First-principles data

amorphous indium gallium zinc oxide with an atomic ratio of In:Ga:Zn = 3:1:1, In atom (bonded to 6 O; 3.50 Å from the defect) at an O vacancy with one H 2.2 Å away (charge -1; as H on metal; the missing O was bonded to 4 In; the metals nearest to the vacant site are In at 1.8 Å, In at 2.0 Å, In at 2.4 Å, In at 2.6 Å and In at 3.7 Å) | LAK on r2SCAN geometries (remark: such values missed their lab check, which had only other elements; a learned potential made the glass; it may ionize in a larger cell; metals trap two of the electrons, and in HSE06 such forms are almost never as stable as charge +1) | ¹¹⁵In quadrupole coupling C_Q (eQV_zz/h) 303 MHz
reactant complex of the gas-phase protolysis TaH2Cp2Cl + HCl → TaHCp2Cl2 + H2, spin-zero state | ωB97M-V//ωB97X-D3(BJ) (remark: not checked against measurements) | enthalpy at 298 K with respect to the infinitely separated reactants -31.3 kJ/mol
one Se atom on a suspended h-BN monolayer with a B-centred tetravacancy (the B and its three nearest neighbours removed) | rev-vdW-DF2 on r2SCAN+rVV10 geometries (remark: r2SCAN+rVV10 missed the one such barrier measured; bonds of the sheet break open; only between two bound sites, not for getting free; leaving the opening costs more; partly strain, at r2SCAN+rVV10's lattice constant) | energy barrier for passing through the sheet from the landing site 1.12 eV
amorphous SiO2 with 1.4 free OH per nm², reaction Si(acac)3* + Hacac(g) → Si(acac)4* + H* (on O) at a top Si atom (originally bonded to 4 O), 1.45 nm² supercell | rev-vdW-DF2//r2SCAN+rVV10 (remark: not checked against measurements; a state may be metastable; another Si also takes a fifth neighbour, which the equation doesn't show; crowded by its periodic images; one patch of a glass that a learned potential made; the site is in a strained three-membered ring; the surface is metastable, as it has a lower form) | energy of reaction for ligand uptake -0.59 eV
clean (0001) surface of ruthenium, band of the symmetric Mo-O stretch of O bonded to Mo and Ru (one mode per cell) at the reacting site before the step MoO2Cl* → MoO2* + Cl* (earlier: MoO2Cl2 dissociates at its bond to Cl), 1.0 nm² surface cell | r2SCAN+rVV10 | average length of the stretching bonds 1.778 Å | Cartesian force constant of the bonded pair projected onto the bond axis 28.6 eV/Å²
amorphous In-Zn-O with In:Zn = 5:1, O atom (bonded to 4 In; 2.58 Å from the defect) at an O vacancy (charge +2; the missing O was bonded to 3 In; nearest metals In at 2.3 Å, In at 2.5 Å, In at 3.2 Å, In at 3.6 Å and In at 3.7 Å) | r2SCAN (remark: such values missed their lab check; a learned potential made the glass; includes a lasting rearrangement of the glass) | ¹⁷O C_Q 2.72 MHz | electric-field-gradient (EFG) asymmetry η 0.50
monoclinic HfO2 (P21/c), C_O-In_Hf associate, charge +3, on the O site with 3 Hf at 2.04 to 2.14 Å, atom: O with 1 C at 1.40 Å and 2 Hf at 2.13 to 2.18 Å, 1.4 Å from the defect | r2SCAN | net Bader charge on O in the ground state -1.26 e | O Bader charge variation ΔQ with respect to the perfect lattice 0.03 e
wurtzite AlN (P63mc), Ca_Al-Hf_Al associate, charge -1, spin 1/2, about C1 symmetry, nucleus: Al with 4 N at 1.81 to 1.90 Å, 3.29 Å from the atom with the most spin | PBEsol on HSE06 geometries (remark: the isotropic part lacks core polarization) | a_iso(²⁷Al) 42.1 MHz | b(²⁷Al) = (A∥ − A_iso)/2 1.36 MHz
HfZrO4 (hafnium zirconium oxide) (Pc), La_Hf-Ta_Hf associate, ordered phase of the alloy, minimum-energy defect configuration at each q | HSE06 (remark: the spin is unsure; not checked against measurements) | defect relaxation volume in charge state -2 at EF = E_VBM 13.8 Å^3 | relaxation volume of the defect with charge -2, electron chemical potential at the CBM 10.3 Å^3 | biaxial strain coefficient of the formation energy ((001) plane, tensile strain positive) in charge state -2, Fermi energy at the valence-band maximum -167 meV/% | formation energy change per unit tensile strain under [100] uniaxial stress, q = -2, EF at the valence band maximum -27 meV/%
third transition state in the aqueous cleavage of the Si-Ge bond of SiH2-Ge on an edge of a ten-atom cage cut from silicon and capped with H, as on a (100) face, with Si elsewhere (a cluster model of SiGe) by HF, 3 further explicit waters, etchant at 1 mol/L, associative path; at this point: 2 H transfers | ωB97M-V/SMD//B3LYP-D4 | WBI of the Si–Ge bond to the leaving group 0.05 | IAO-derived charge of the silicon center 0.90 e | q_IAO(leaving Ge) -0.25 e
the aqueous cleavage of the Ge-O bond of Ge(OH)3-OH by acid hydrolysis with H3O⁺, 3 further explicit waters, etchant at 1 mol/L, associative path | ωB97M-V/C-PCM//B3LYP-D4 (remark: this method missed its lab check; probably too high, as the hydronium must stay beside the bond) | Gibbs free energy barrier at 25 °C (largest rise from the reactants or any preceding minimum) 46.6 kJ/mol | log10 k (Eyring, per bond, k in s⁻¹, 25 °C, 1 M etchant) 4.6
3C-SiC (F-43m), Na_C defect, q = +2, S = 1/2, Na displaced from the lattice site | r2SCAN | shortest Na–Si distance among the neighbors of Na and of its initial site 2.27 Å | 2nd shortest Na–Si distance, counting neighbors of Na and of its unrelaxed position 2.32 Å | length of each of the 2 shortest Na–C contacts, counting neighbors of Na and of its unrelaxed position 2.49 Å | Na–Si distance (3rd to 4th nearest Si among the neighbors of Na and of its initial site) 2.64 Å
hydroxylated α-Al2O3(0001), with 15.3 bridging OH per nm², etch step *Al + *OH + HF(g) + H2O(g) → *Al-F + H2O(g) + H2O(g) (HF turning OH into H2O, with H2O as the proton's relay), 1.37 nm² cell | ωB97M-V//r2SCAN+rVV10 (remark: not checked against measurements; a surface atom is also pulled from its site) | energy of the separated products relative to the separated reactants 1.95 eV | reaction energy from the separated reactants to the adsorbed products, before desorption -0.03 eV
cluster of 3 Pd atoms on adsorbate-free Si(100) in the p(2×2) buckled-dimer reconstruction, putative global minimum, unreacted with the surface | r2SCAN+rVV10 (remark: this method missed its lab check; an atom lies within the surface; includes the cost of raising sunken adatoms to the surface; the intact adatom is only metastable; rests on an intact structure that is metastable against reacting with the surface; the flat form isn't level) | binding energy per atom relative to isolated adatoms (positive = bound) 0.10 eV | detachment energy of one atom to an isolated adatom 0.29 eV
alpha-Ge, Al_Ge-N_Ge associate, at the measured lattice, charge -1, spin 1/2, about Cs symmetry, nucleus: Ge with 4 Ge at 2.45 Å, 6.22 Å from the atom with the most spin | DD-PBE0 on HSE06 geometries (remark: this charge is never the stable one) | integrated spin magnetization in the atom's Voronoi volume 0.019 electrons
SiHCl3 on unpassivated, bare Ta(110), 0.81 intact molecules per nm² | rev-vdW-DF2 (remark: the same calculation in r2SCAN+rVV10 missed its lab check; at best metastable, as a reacted form is lower in r2SCAN+rVV10) | adsorption energy, negative when adsorption is favourable -0.38 eV
cubic Dy2O3, Pd_i defect | HSE06 (remark: a lower state may be missing; less sure for a partly filled d or f shell; the host's gap may be too narrow; this method missed its lab check) | (4+/3+) transition level above the valence band 0.63 eV | (4+/3+) transition level below the conduction band 4.83 eV | (3+/2+) triple donor level above the valence band 1.02 eV | (3+/2+) triple donor level below the conduction band 4.44 eV | (2+/+) double donor level above the valence band 1.97 eV | (2+/+) double donor level below the conduction band 3.49 eV
transition state for N diffusion into the Si-terminated tetragonal WSi2(112) surface, 4.8 N/nm² (4/cell), weakest-bound adatom, surface ↔ subsurface (≤ 2.15 Å deep), most stable site of each, rest on the surface | rev-vdW-DF2 (remark: the saddle leads to a state with a displaced host atom) | N vibrational frequency (lower of two transverse modes, frozen lattice) 631 cm⁻¹ | ν⊥(N) (higher of two modes perpendicular to the path, fixed host) 770 cm⁻¹
bare rutile TiO2(110), O atom (in C5H7O2; bonded to C, and to Ti of the surface; one of 2 alike) of reacted acetylacetone (enol) (split into C5H7O2 (on Ti) and H (on O)), coverage 0.87 per nm² | r2SCAN+rVV10 (remark: other products may be lower) | length of the O–C bond 1.28 Å | d(O–Ti_surf) 1.98 Å | vertical offset Δz from the highest non-H atom of the pre-adsorption surface 0.7 Å
β-ZrF4(100) with one added ZrF4 unit, reaction Zr* + 4 F* + CH3COOH(g) → ZrF3(CH3COO)(g) + HF(g) at the added Zr atom (originally bonded to 6 F), 1.54 nm² cell | r2SCAN+rVV10 (remark: this method missed its lab check on which materials etch) | overall reaction energy per removed atom 2.13 eV
zincblende InP (F-43m), Cu_In defect | r2SCAN+rVV10 with HSE06 band edges (remark: this method missed its lab check on levels) | ZPL for capture of a valence-band hole (initial charge state -2) 0.80 eV | Franck-Condon shift dFC for capture of a hole by a center of charge -2 0.08 eV | FWHM at 300 K of the luminescence from hole capture by a centre of charge -2 0.15 eV
As vacancy with extra H near the Ga-terminated GaAs(001)/Al2O3 interface, 1.7 Å beneath interface 1 in GaAs, upper cation-terminated (001) GaAs–Al2O3 interface | HSE06 (remark: one site in one model; a metastable level; includes a wider rearrangement of the stack; its depth differs with its charge; this method missed its lab check) | -1/-2 trap level above the GaAs valence band edge 0.90 eV
Ga2O3 with an amorphous structure, Ga atom (bonded to 5 O; 3.56 Å from the defect) at an O vacancy holding one H (charge -1; as H on metal; the missing O was bonded to 3 Ga; nearest metals Ga at 1.6 Å, Ga at 1.9 Å, Ga at 2.1 Å, Ga at 3.2 Å and Ga at 3.4 Å) | LAK on r2SCAN geometries (remark: such values missed their lab check; a learned potential made the glass; metals trap two of the electrons) | ⁷¹Ga quadrupolar coupling constant C_Q 9.5 MHz
amorphous In-Ga-Zn oxide (In:Ga:Zn = 10:1:1), O atom (of a hydroxyl; neighbours In at 2.23 Å (which has 6 O), In at 2.26 Å (6 O), In at 2.48 Å (6 O); H at 0.977 Å; 0.98 Å from the defect) at interstitial H (charge -1; as a hydroxyl; nearest metals In at 2.4 Å, In at 2.7 Å, In at 2.8 Å, Ga at 2.9 Å and In at 3.4 Å) | LAK ΔSCF on r2SCAN geometries (remark: a learned potential made the glass; the structure isn't a minimum in HSE06; it may ionize in a larger cell; metals trap two of the electrons, and in HSE06 such forms are almost never as stable as charge +1; includes a lasting rearrangement of the glass; without the cell's charged background, about 0.2 eV higher per unit of positive charge) | O 1s XPS binding energy shift vs. the mean over O atoms in the defect-free film 1.69 eV